According to r²SCAN, LiAc₄AuO₈ in Cmmm, orthorhombic has a nearest neighbours (Au–O) of 2.03 Å, a nearest neighbours (Li–O) of 2.14 Å and a nearest neighbours (Ac–O) of 2.47 Å. At the r²SCAN level, YPtSi in P6̄m2, hexagonal shows a nearest neighbours (Pt–Si) of 2.39 Å and a nearest neighbours (Y–Pt) of 3.12 Å. According to r2SCAN+U, FrCo(SO4)2 in P-1 has a nearest neighbours (S–O) of 1.46 Å, a nearest neighbours (Co–O) of 1.92 Å and a nearest neighbours (Fr–O) of 3.15 Å. According to r²SCAN, Sr₃Ag₄Zn₂ in C2/m, monoclinic has a nearest neighbours (Ag–Zn) of 2.62 Å and a nearest neighbours (Sr–Ag) of 3.37 Å. According to r2SCAN+rVV10, Sr₄AuBi₂Sb₂ in C2/m, monoclinic has a nearest neighbours (Au–Sb) of 2.67 Å, a nearest neighbours (Bi–Bi) of 3.08 Å and a nearest neighbours (Sr–Au) of 3.16 Å. At the r²SCAN level, Ba2Ca7 in P-31m shows a nearest neighbours (Ca–Ca) of 3.92 Å, a nearest neighbours (Ba–Ba) of 4.06 Å and a nearest neighbours (Ba–Ca) of 4.06 Å. According to r2SCAN+rVV10, Cu₃TiTe₃Se in R3m, rhombohedral has a nearest neighbours (Cu–Se) of 2.42 Å, a nearest neighbours (Ti–Se) of 2.42 Å and a nearest neighbours (Cu–Te) of 2.57 Å. According to r²SCAN, ThPu₄H₁₀ in I4/mmm, tetragonal has a nearest neighbours (Pu–H) of 2.30 Å and a nearest neighbours (Th–H) of 2.35 Å. According to r2SCAN+rVV10, C₁₁H₁₉Cl₂NO₃RuS₂ in P1̄, triclinic has a nearest neighbours (H–C) of 1.08 Å, a nearest neighbours (C–O) of 1.25 Å, a nearest neighbours (N–C) of 1.33 Å, a nearest neighbours (O–S) of 1.49 Å, a nearest neighbours (Ru–O) of 2.07 Å and a nearest neighbours (Ru–Cl) of 2.39 Å. At the r2SCAN+rVV10 level, LiTl₃U₃S₈ in R3̄m, rhombohedral shows a nearest neighbours (U–S) of 2.68 Å, a nearest neighbours (Li–S) of 2.77 Å and a nearest neighbours (Tl–S) of 3.17 Å. According to r²SCAN, ZrRhCu in Imm2, orthorhombic has a nearest neighbours (Zr–Cu) of 2.74 Å and a nearest neighbours (Zr–Rh) of 2.75 Å. According to r²SCAN, ZrGa2Al3 in C2/c has a nearest neighbours (Ga–Al) of 2.59 Å and a nearest neighbours (Zr–Al) of 2.81 Å. At the r²SCAN level, Ca₃Au₂Zn₃ in Cmcm, orthorhombic shows a nearest neighbours (Au–Zn) of 2.61 Å and a nearest neighbours (Ca–Zn) of 3.10 Å. According to r²SCAN, VRuRhZn in F-43m has a nearest neighbours (Ru–Zn) of 2.58 Å and a nearest neighbours (V–Rh) of 2.58 Å. At the r²SCAN level, NaMgCoH₆ in F4̄3m, cubic shows a nearest neighbours (Co–H) of 1.52 Å, a nearest neighbours (Mg–H) of 2.32 Å and a nearest neighbours (Na–H) of 2.32 Å. According to r²SCAN, Rb₂ZnPt₂O₆ in C2/m, monoclinic has a nearest neighbours (Pt–O) of 2.04 Å, a nearest neighbours (Zn–O) of 2.12 Å and a nearest neighbours (Rb–O) of 2.81 Å. According to r²SCAN, Pd₂Pt₂Zn in Immm, orthorhombic has a nearest neighbours (Pt–Pt) of 2.66 Å, a nearest neighbours (Pt–Zn) of 2.72 Å and a nearest neighbours (Pd–Pd) of 2.75 Å. At the r2SCAN+rVV10 level, C₁₄H₆CaCuN₂O₈ in P2₁/c, monoclinic shows a nearest neighbours (C–H) of 1.08 Å, a nearest neighbours (C–O) of 1.24 Å, a nearest neighbours (C–N) of 1.33 Å, a nearest neighbours (C–C) of 1.38 Å, a nearest neighbours (Cu–N) of 1.93 Å and a nearest neighbours (Ca–O) of 2.27 Å. According to r2SCAN+rVV10, CsEuAg₂Te₄ in P4mm, tetragonal has a nearest neighbours (Ag–Te) of 2.81 Å, a nearest neighbours (Te–Te) of 3.17 Å, a nearest neighbours (Eu–Te) of 3.32 Å and a nearest neighbours (Cs–Te) of 3.73 Å. According to r2SCAN+rVV10, Tl₄TeSe₄ in C2/m, monoclinic has a nearest neighbours (Te–Se) of 2.80 Å and a nearest neighbours (Tl–Se) of 2.99 Å. At the r²SCAN level, Y₂Co₂Sn₂C in C2/m, monoclinic shows a nearest neighbours (Co–C) of 1.70 Å, a nearest neighbours (Co–Sn) of 2.48 Å and a nearest neighbours (Y–C) of 2.67 Å. At the r2SCAN+rVV10 level, La₄Bi₂SeS in Imma, orthorhombic shows a nearest neighbours (La–S) of 3.03 Å, a nearest neighbours (La–Se) of 3.08 Å and a nearest neighbours (La–Bi) of 3.23 Å. According to r2SCAN+U, TlCu(SO₄)₂ in P3̄, trigonal has a nearest neighbours (S–O) of 1.46 Å, a nearest neighbours (Cu–O) of 1.98 Å and a nearest neighbours (Tl–O) of 2.94 Å. According to r²SCAN, NiRu₄Ir in Amm2, orthorhombic has a nearest neighbours (Ru–Ru) of 2.57 Å, a nearest neighbours (Ni–Ru) of 2.58 Å and a nearest neighbours (Ru–Ir) of 2.63 Å.